Calculated properties

Task: estimate the HSE06 result for Sc8In7HfF48 [R-3].
Answer: calculated VBM–CBM gap 1.5 eV